First-principles data

crystal & symmetry & system & theory & result & observed \\
\hline
OsB & I41md & (105) surface & r2SCAN & E$_{surf}$ 3.27 J/m² & - \\
RuVO$_{5}$ & P2/c, monoclinic & - & r2SCAN+rVV10 & formation energy per atom -1.78 eV atom⁻¹ & - \\
Cr$_{2}$TiO$_{6}$ & P2$_{1}$, monoclinic & - & r2SCAN+U & highest magnetic moment on any atom 1.90 μ_B; saturation magnetic polarisation J$_{s}$ 0.53 T; unsigned degree of spin polarisation at E$_{F}$ 100 %; energy change from FM to the most stable non-FM ordering 14 meV per magnetic atom & - \\
NbMnAs & Pnma, orthorhombic & (112) surface & r2SCAN & E$_{surf}$ 1.41 J/m² & - \\
Sr$_{2}$Mg$_{3}$S$_{5}$ & C2/m, monoclinic & - & r2SCAN & formation energy per atom -1.94 eV atom⁻¹ & - \\
SrLaFeRuO6 & P21 & - & r2SCAN & bulk elastic modulus 177 GPa & - \\
Ti$_{2}$Co$_{3}$RhIn$_{2}$ & P4$_{2}$/mcm, tetragonal & - & r2SCAN & ρ 8.67 g/cc; ΔE vs. competing phases 4 meV per atom; cohesive energy 4.62 eV atom⁻¹; density of states at the Fermi level 0.32 per eV per atom & - \\
Zn3(AsO4)2 & Cmce & - & r2SCAN+rVV10 & ρ 5.62 g/cc; cohesive energy 4.18 eV atom⁻¹ & Zn3(AsO4)2 (phase not stated): density = 4.913 g/cm³ (288 K) \\
Sr$_{3}$SnO$_{4}$ & I$\bar{4}$3m, cubic & - & r2SCAN & calculated smallest valence-to-conduction band separation at the same k-point 2.34 eV & - \\
Ni$_{8}$Sn & I4/mmm, tetragonal & - & PBEsol & atomic volume 11.3 Å^3/atom & - \\
CsInTe$_{2}$ & C2/c, monoclinic & - & r2SCAN+rVV10 & formation energy per atom -0.92 eV atom⁻¹ & - \\
Cu$_{3}$AsP & P$\bar{3}$m1, trigonal & - & r2SCAN+rVV10 & ρ 6.68 g/cc; ΔE vs. competing phases 14 meV per atom; cohesive energy 3.86 eV atom⁻¹; density of states at the Fermi level 0.37 per eV per atom & - \\